Within PBEsol+D3(BJ), Ga2ClBr5 [Pm] (remark: doubtful) is found to have a direction-averaged hole mass mh (harmonic mean) of 2.741 m_0.

Within r²SCAN, the cesium calcium lead telluride Cs2CaPb2Te4 [C2/m] is found to have a direction-averaged hole mass mh (harmonic mean) of 1.111 m_0.

Within GGA-PBEsol, Cd3ZnSeTe3 [Amm2] is found to have a direction-averaged hole mass mh (harmonic mean) of 0.149 m_0.

Within revTPSS, CO2 [P4_2/mnm] (remark: doubtful) is found to have a direction-averaged hole mass mh (harmonic mean) of 3.730 m_0.

Zn5SnSe2Te4 [P3m1] was studied in MVS, where its direction-averaged hole mass mh (harmonic mean) equals 0.403 m_0.

Within DFT-LDA, the barium magnesium copper antimonide Ba3Mg2Cu2Sb4 [P-3m1] (remark: doubtful: the gap is so narrow that the bands may be inverted) is found to have a direction-averaged hole mass mh (harmonic mean) of 0.137 m_0.

Cu3TeS3F [R3m] was studied in PBEsol+D3, where its direction-averaged hole mass mh (harmonic mean) equals 0.625 m_0.

Within LAK, Pb3Cd2Se5 [R-3m] is found to have a direction-averaged hole mass mh (harmonic mean) of 0.318 m_0.

Within r²SCAN, GaSrSiH [P3m1] (+2.4% equibiaxial strain in (10-10), other strain components zero) (remark: doubtful: two programs disagree under PBEsol) is found to have a direction-averaged hole mass mh (harmonic mean) of 0.200 m_0.

CaLa2O4 [Cmcm] was studied in r²SCAN (remark: doubtful), where its direction-averaged hole mass mh (harmonic mean) equals 4.168 m_0.

Within LAK, Al4CO4 [Cmc2_1] (+6.75% shear, axes [010] and [100]) (remark: doubtful) is found to have a direction-averaged hole mass mh (harmonic mean) of 4.922 m_0.

Within r²SCAN+D3(BJ), the calcium aluminum telluride Ca2Al2Te5 [P-3m1] is found to have a direction-averaged hole mass mh (harmonic mean) of 0.497 m_0.

Within r²SCAN, LiNbO3-type TiMgO3 (biaxial ε∥ = +1%, (0001) plane) is found to have a direction-averaged hole mass mh (harmonic mean) of 2.132 m_0, a ΔE vs. the undeformed cell of 2.471 meV/atom and an average of the two in-plane principal stresses (tension taken as positive) of 3.843 GPa.

Within r²SCAN, Li2ZnSi [F-43m] is found to have a direction-averaged hole mass mh (harmonic mean) of 0.124 m_0.

C28H14O6 [P21/c] (at 4 GPa) was studied in DFT-LDA, where its direction-averaged hole mass mh (harmonic mean) equals 1.739 m_0.

C10H8Cl2F2N2Pt [P-1] (at a pressure of 1 GPa) was studied in r²SCAN+D3(BJ) (remark: doubtful), where its direction-averaged hole mass mh (harmonic mean) equals 7.845 m_0.